Simulation summary

Formula  Symmetry  System  Functional  Result
Ba2HfSe4  P2_1/m, no. 11  -  r2SCAN  electron effective mass m* 0.65 mₑ
Mg3MoN3  Cmcm, no. 63  +1.6% (001) biaxial strain, out-of-plane dimension fixed  HSE06  DOS within ~0.4 eV of EF 0.082 states/eV per atom
Sr2YFeO6  Fm-3m, no. 225  -  vdW-DF2  bulk modulus 130 GPa
CaSn2Te3  Immm, no. 71  -  LDA  Debye temperature ΘD from the average sound velocity 229.3 K
Ru11Si5  Pm-3m, no. 221  -  MACE-MPA-0 (machine-learned potential)  atomic volume 13 Å³/atom
Ga6AlAsSb6  Imm2, no. 44  -  r2SCAN  calculated smallest direct gap 0.582 eV
Ga2PSb  P3m1, no. 156  P3m1 ordering, 12% unlike pairs  PBEsol  E_f -0.2 eV per atom
BaCeMn2O6  P4/mmm, no. 123  -  r2SCAN  magnetic moment 0.8 μB/atom
Ta8NiC4S8  R-3m, no. 166  -0.5% (0001) biaxial strain  PET-OMat-S (machine-learned potential)  atomic volume 15 Å³/atom
Co5Ni3  Cmmm, no. 65  -  r2SCAN  DOS within ~0.2 eV of EF 0.851 states/eV per atom; spin polarization around the Fermi energy -70.04 %; maximum site-projected spin moment 1.930 μB
LiVPO5  Aem2, no. 39  -  PBEsol  atomic volume 11 Å³/atom
Mo2PtSe6  C2/m, no. 12  -  rev-vdW-DF2  calculated band-gap energy 0.0 eV